PET-MAD-S 1.6 (machine-learned potential) run on Sr2CuPd [Cm, No. 8] finished: SrCu–SrPd mixing energy (R-3m endmembers as reference) = -68.64 meV/atom